Q: What does HSE06 hybrid DFT give for substitutional N on the O site in amorphous Ga-Zn-O (Ga:Zn = 2:1) (remark: a learned potential made the glass; not checked against measurements, and a related check on crystals missed; a single hole may be bound too weakly)?
A: The site-to-site variation (standard deviation) of the +1/0 defect level is 0.29 eV, the site-to-site variation (standard deviation) of the 0/-1 defect level is 0.38 eV, the standard deviation σ of the site-resolved (+1/0) charge-state transition levels referenced to the valence-band maximum is 0.29 eV and the standard deviation σ of the site-resolved (0/-1) charge-state transition levels referenced to the valence-band maximum is 0.47 eV.

Task: estimate the r2SCAN meta-GGA result for an O atom (bonded to 2 Ga and 1 Zn; 3.14 Å from the defect) at interstitial H (charge +1; as a hydroxyl; nearest metals Ga at 2.4 Å, Ga at 2.4 Å, Ga at 2.8 Å, Zn at 2.9 Å and Ga at 3.0 Å) in amorphous gallium zinc oxide with an atomic Ga:Zn ratio of 5:1 (remark: such values missed their lab check; a learned potential made the glass).
Answer: ¹⁷O QCC (C_Q) 5.44 MHz and asymmetry parameter of the nuclear quadrupole interaction 0.44

Task: estimate the r2SCAN molecular dynamics result for the recoil ejection of HfBr3 from the surface of Br-substituted a-HfO2 that started with 6.7 OH per nm², with 6.7 Br per nm² replacing OH (10.58 eV recoil along the outward surface normal applied to HfBr3 as a unit, bridging ligands included, 2 Hf-O and 1 Br-Hf surface bonds, Hf 2.07 Å beneath the topmost atom, 1.19 nm² supercell, T = 0 K, single MD trajectory, fragment taken as the kicked atoms with any ligands carried along, less any that detached) (remark: a learned potential made the glass).
Answer: maximum backward pull on the departing fragment 4.44 eV/Å and rise of the leaving fragment at the point of greatest force pulling it back 0.56 Å

Q: What does r2SCAN meta-GGA give for Cl diffusion along the Σ9 (114)[1-10] symmetric tilt grain boundary in fcc Cu (remark: this method missed its lab check)?
A: The segregation energy relative to the most stable site in bulk Cu (negative = favourable) is -0.56 eV.